Simulation summary

Calculations on Ta3Li (Pm-3n) with PET-OMat-S (machine-learned potential) yield a Voigt–Reuss–Hill shear modulus of 44.08 GPa, an E_Hill of 119.0 GPa, an elastic modulus C11 of 262.7 GPa, an elastic modulus C12 of 67.28 GPa and an elastic modulus C44 of 24.17 GPa.
With PET-OMAD-S (machine-learned potential), we obtain for Hf3CN2 (P2/m, monoclinic) ((100) plane strained biaxially by +1%) an elastic strain energy of 3.564 meV atom⁻¹ and a mean in-plane stress (negative in compression) of 4.789 GPa.
With DFT (LDA), we obtain for Pb4HgSnSe6 (P-3m1, trigonal) a theoretical electronic band gap of 0.32 eV.
Calculations on LiSbSe2 (Cm, monoclinic) ((001) plane strained biaxially by +3%) with DFT (LDA) yield a lattice constant a of 5.785 Å, a b-axis length of 5.782 Å, a unit-cell edge length c of 5.567 Å, a density ρ of 5.114 g/cc, an average distance from each atom to its closest neighbor of 2.626 Å and a shortest Sb–neighbor distance in the first coordination shell of 2.544 Å.